Simulation summary

When Sr$_3$Bi$_2$O [Cmcm, no. 63] is calculated with r2SCAN+rVV10, the mean atomic volume is 31 Å^3/atom.
We ran r2SCAN+U on FeNbO$_4$ [I$\bar{4}$m2, no. 119] and found that its mean atoms-in-molecules (AIM) basin volume for Fe is 7.9 Å^3, its mean atoms-in-molecules (AIM) basin volume for Nb is 9.0 Å^3 and its mean atoms-in-molecules (AIM) basin volume for O is 14.3 Å^3.
We ran r2SCAN on Tl$_2$YbP$_4$O$_{12}$ [I$\bar{4}$, no. 82] and found that its mean atomic volume is 15 Å^3/atom.
We ran r2SCAN on RbNaSnF$_6$ [P$\bar{3}$1c, no. 163] and found that its F 2p PDOS per atom integrated over occupied states is 5.7 and its mean energy of the filled fluorine 2p states measured from the valence band edge is -0.83 eV.
When Ca$_3$Au$_4$Si$_2$ [C2/m, no. 12] is calculated with r2SCAN, the unscreened Drude ħω_p is 3.83 eV, the minimum unscreened plasma energy over polarizations is 2.19 eV, the position of the lowest plasmon resonance is 11.92 eV, the localized surface plasmon resonance quality factor −ε$_1$/ε$_2$ at 633 nm is 0.46, the solar absorptance α$_s$ (opaque) is 38 % and the luminous transmittance of a 10 nm thick film is 33 %.
We ran r2SCAN on BaPd$_4$SbAs$_2$ [P4/mmm, no. 123] and found that its bulk modulus B is 92 GPa.
We ran r2SCAN on ScZr$_4$Ru [C2/m, no. 12] and found that its avg. Im ε$_{inter}$ for λ from 800 to 2500 nm is 42.
We ran r2SCAN on BaMg$_2$Pt$_3$ [P6/mmm, no. 191] and found that its size of the Mg NMR quadrupolar coupling C$_Q$ is 12.2 MHz and its highest Mg NQR frequency is 3.67 MHz.